Calculated properties

compound  symmetry  method  remark  m_h* (harmonic average over directions) [m₀]
CsLiGeF6  P312  WC  doubtful  3.778